{"formula": "gaseous diisopropyltellurium (Te(iPr)2)", "case": "C atom (bonded to H, 2 C and Te; one of 2 alike), isolated molecule", "xc": "r2SCAN+rVV10", "bond distance R(C–H) [Å]": 1.09, "bond distance R(C–C) [Å]": 1.52, "bond distance R(C–Te) [Å]": 2.18}
{"formula": "the reaction SiHI2* → SiHI* + I* on Si-terminated CoSi2(111)", "xc": "r2SCAN+rVV10//rev-vdW-DF2", "remark": "not checked against measurements", "energy change of the surface reaction, each species adsorbed on its own [eV]": -0.64}
{"formula": "RuO2/GaN/RuO2 stack in short circuit ((0001)-oriented wurtzite film, O-terminated (101) electrodes)", "case": "single-domain slab with 8 cation planes, rutile-structured RuO2 strained to match it", "xc": "LDA on r2SCAN+rVV10 geometries", "remark": "the same calculation in HSE06 missed its lab check; the electrode is strained by up to 5.2%; an electrode reconstructed; an interface reacted; in GaN, electron barriers came out too high and hole barriers too low", "electron injection barrier at the electrode from which the polarization points away [eV]": 1.39, "electron injection barrier at the electrode to which the polarization points [eV]": 0.67, "Φp (P pointing away from the interface) [eV]": 0.61, "EF − EV at the interface that the polarisation points towards [eV]": 1.33}
{"formula": "amorphous-state HfF4", "case": "ligand transfer F* + HCl → Cl* + HF, which hands Cl to a top Hf atom (originally bonded to 6 F), 1.39 nm² surface cell", "xc": "rev-vdW-DF2//r2SCAN+rVV10", "remark": "r2SCAN+rVV10 missed its lab check on barriers; one site of one small amorphous model", "Ea from the adsorbed state [eV]": 0.33, "transition state energy with respect to the separated reactants [eV]": -0.09, "activation energy of the reverse reaction, measured from the adsorbed products [eV]": 0.13, "largest cumulative energy rise from any state to a later one on the reaction and desorption pathway [eV]": 0.63}
{"formula": "amorphous In-Ga-O with In:Ga = 1:1", "case": "108 O atoms, no defects, quench #1", "xc": "r²SCAN", "remark": "not checked against measurements; a learned potential made the glass", "mean initial-state 1s binding energy of the 29 O atoms bound to 1 In and 2 Ga minus that of all O atoms [eV]": -0.01, "mean initial-state 1s binding energy of the 3 O atoms bound to 1 In and 3 Ga minus that of all O atoms [eV]": -0.10}
{"formula": "Pnma Rh2Si(010) with 7.5 O atoms per nm², deposited at random and annealed", "case": "mean of 2 samples, 80 Å² surface cell", "xc": "r²SCAN", "d_Rh-O (mean, added atom–substrate bonds) [Å]": 2.08, "d_Si-O (mean, added atom–substrate bonds) [Å]": 1.65}
{"formula": "substrate-free Hf0.5Zr0.5O2 film with a thickness of 4 cation layers, cut parallel to the (101) plane of the polar Pca21 crystal", "case": "polar direction c, Hf/Zr/Hf/Zr plane sequence, per 37 Å² cell the positive face gains 1 F⁻ and the negative face has as many O replaced with F", "xc": "r2SCAN on r2SCAN+rVV10 geometries", "remark": "not checked against measurements", "surface energy per unit area (mean of both faces, relative to the crystal and free HF and H2O at 0 K) [J/m²]": 1.0, "relative energy ΔE with the bulk m-phase (P21/c) and isolated HF and H2O at 0 K as reference states [meV per cation]": 643.4, "parent-crystal ΔE vs. bulk monoclinic (P21/c) [meV per cation]": 54.6, "ΔE_rxn per surface charge pair for bare slab + HF → modified slab + H2O [eV]": -3.722, "vacuum level (VL) offset of the +P face with respect to the −P face [eV]": -0.94}
{"formula": "the gas-phase dissociative electron attachment e⁻ + SiPh(OMe) → SiPh⁻ + OCH3", "xc": "r2SCAN-D4//ωB97X-D3(BJ)", "remark": "not checked against measurements", "thermochemical onset at 0 K [eV]": 2.97}
{"formula": "dissociative electron attachment to gas-phase SnF(OH)3 forming OH⁻ and SnF(OH)2", "xc": "PBE0-D3(BJ)//ωB97X-D3(BJ)", "remark": "not checked against measurements", "thermochemical onset at 0 K [eV]": 1.96}
{"formula": "cubic GaAs (gallium(III) arsenide)", "sg": "F-43m, No. 216", "case": "Ni_i at the Ga-terminated core of the 30° Shockley partial, Burgers vector 1/6⟨112⟩, line along ⟨110⟩, glide plane (111), core structure: glide set, with its core atoms paired along the line, one defect per 16.0 Å of line", "xc": "HSE06 on r2SCAN geometries", "remark": "the same calculation in r2SCAN missed its lab check in Si", "segregation energy to the dislocation with EF at VBM + 0.42 eV, sign chosen so that positive means attraction [eV]": 0.61, "segregation energy to the dislocation with EF at VBM + 1.27 eV, sign chosen so that positive means attraction [eV]": 0.55}
{"formula": "pristine Ru(0001)", "case": "tetrakis(dimethylamido)hafnium adsorbed on a full inhibitor layer of 1,3-dimethylimidazol-2-ylidene (bound by IMe → C5H7N2* + ½ H2; 3.8 per nm²), 1.57 nm² supercell", "xc": "rev-vdW-DF2//r2SCAN+rVV10", "remark": "not checked against measurements", "non-dissociative adsorption energy (negative if bound) [eV]": -0.59}
{"formula": "the gas-phase reaction Fe(CO)4(SMe2) → Fe(CO)3(SMe2) + CO", "xc": "a collision-limit estimate on ωB97M-V//PBE0-D3(BJ)", "remark": "not checked against measurements; unsure, as CCSD(T) disagrees; a ground state's spin is unsure", "log10 of an upper bound on the high-pressure rate constant in s⁻¹ at 200 °C": 7.7, "log10 of an upper bound on the high-pressure rate constant in s⁻¹ at 300 °C": 9.8, "log10 of an upper bound on the high-pressure rate constant in s⁻¹ at 400 °C": 11.3}
{"formula": "unpassivated, adsorbate-free Si(001) surface, 2×1", "case": "reaction AsH2C(CH3)3(g) → AsHC(CH3)3* + H* (dissociative adsorption) at neighbouring atoms of two dimers in one row (bare Si and bare Si), 2.36 nm² surface cell", "xc": "r2SCAN+rVV10", "remark": "not checked against measurements; the path was followed in a higher electronic state", "ΔE_rxn from the separated reactants to the product [eV]": -2.48}
{"formula": "S diffusion in bulk Cu", "xc": "GGA-PBEsol", "remark": "the same calculation in r2SCAN missed its lab check", "energy barrier for migration of the pair formed by S on a Cu site and a Cu vacancy [eV]": 0.74}
{"formula": "monoclinic hafnium dioxide", "sg": "P2_1/c, No. 14", "case": "Ag(Hf) center, spin magnetic moments of 1 and 0 μB in charge states -2 and -3, respectively", "xc": "HSE", "remark": "the host also self-traps holes; such barriers missed their lab check, and real ones can be far lower", "Marcus barrier for valence-band hole capture by the -3 charge state [eV]": 0.67}
{"formula": "alpha-aluminium oxide", "case": "Sb(Al) center, charge state +2", "xc": "GGA-PBEsol", "smallest eigenvalue of the on-site force-constant matrix of Sb [eV/Å²]": 40.1, "Sb self-force constant in the principal direction of intermediate stiffness [eV/Å²]": 45.5, "largest eigenvalue of the on-site force-constant matrix of Sb [eV/Å²]": 45.5}
{"formula": "tetragonal (P42/nmc) HfO2:Pb with Pb at a cation-site fraction of 3.12% and compensating V_O at an O-site fraction of 1.56%", "case": "cell and ions relaxed to zero stress, single Hf31PbO63 SQS cell", "xc": "HSE06 on r2SCAN+rVV10 geometries", "remark": "not checked against measurements; the tetragonal cell is distorted, and is tetragonal only on average", "theoretical bandgap (counting any defect levels) [eV]": 5.0}
{"formula": "β-phase ZrF4(100) with a single added ZrF4 unit", "case": "reaction Zr(NH3)* + 4 F* → ZrF4(NH3)(g) at the added Zr atom (originally bonded to 6 F), 1.54 nm² surface cell", "xc": "HSE06-D3(BJ)//r2SCAN+rVV10", "remark": "not checked against measurements", "energy to desorb the etch product [eV]": 2.16}
{"formula": "bare W(110)", "case": "bis(ethylcyclopentadienyl)ruthenium adsorbed on a full inhibitor layer of butanethiol (bound by BuSH → C4H9* + S* + ½ H2; 2.7 per nm²), 1.48 nm² cell, gas at 10 Pa", "xc": "transition-state theory on optB88-vdW//r2SCAN+rVV10", "remark": "not checked against measurements; with estimated vibrations", "log10(θ) at adsorption-desorption equilibrium for the intact molecule, 250 °C, reactions ignored": -4.4}
{"formula": "CH3N(CH2)NH2 adsorbed on Ni(111)", "xc": "rev-vdW-DF2", "q_ads (Bader) [e]": -0.10, "Δφ on adsorption at 0.85 nm² per adsorbate [eV]": -1.69, "ω_max of the adsorbate (harmonic) [cm^-1]": 3331}
{"formula": "Cd_i in amorphous SiO2", "case": "charge state q = +2, electron chemical potential at midgap, average over the cells' most stable sites", "xc": "r²SCAN", "remark": "not checked against measurements; a learned potential made the glass", "dissolution energy relative to bulk Cd [eV]": 3.01, "dissolution energy with respect to a free Cd atom [eV]": 1.94}
{"formula": "SiHCl3 on Ni/Si-terminated NiSi(111) with 2.6 preadsorbed Si atoms per nm²", "case": "surface cell area 1.16 nm²", "xc": "r2SCAN+rVV10//rev-vdW-DF2", "remark": "the same calculation in rev-vdW-DF2 missed its lab check on clean surfaces", "E_ads (negative if bound) [eV]": -0.41, "change in adsorption energy relative to the clean surface (positive = weaker binding) [eV]": 0.01}
{"formula": "amorphous In-Ga-Zn oxide (In:Ga:Zn = 2:2:1)", "case": "O atom (bonded to 1 In and 2 Zn at 1.94 to 2.04 Å), defect-free, quenched sample 8", "xc": "r²SCAN", "remark": "such values missed their lab check; a learned potential made the glass", "¹⁷O quadrupole coupling C_Q (eQV_zz/h) [MHz]": 4.72, "electric field gradient asymmetry parameter": 0.58}
{"formula": "ligand-exchange pathway from GeCl4 + BH3 to GeHCl3 + BH2Cl in the gas phase", "xc": "transition-state theory with Eckart tunneling on r2SCAN-D4//ωB97X-D3(BJ)", "remark": "not checked against measurements", "common logarithm of the high-pressure limiting rate coefficient in cm³ molecule⁻¹ s⁻¹ at 100 °C": -17.3, "common logarithm of the high-pressure limiting rate coefficient in cm³ molecule⁻¹ s⁻¹ at 200 °C": -16.4, "common logarithm of the high-pressure limiting rate coefficient in cm³ molecule⁻¹ s⁻¹ at 300 °C": -15.7, "common logarithm of the high-pressure limiting rate coefficient in cm³ molecule⁻¹ s⁻¹ at 400 °C": -15.2}